Calculated properties

Compound  Case  Method  Remark  Total EI cross section (10 eV) [Å²]  Total EI cross section (12 eV) [Å²]  Total EI cross section (15 eV) [Å²]  Total EI cross section (20 eV) [Å²]  Total EI cross section (30 eV) [Å²]  Total EI cross section (50 eV) [Å²]
gaseous RuH2(PF3)3  name: dihydridotris(trifluorophosphine)ruthenium  binary-encounter-Bethe (BEB) theory on G0W0 levels//ωB97X-D3(BJ)  not checked against measurements  0.0332  0.646  2.08  5.54  12.9  20.3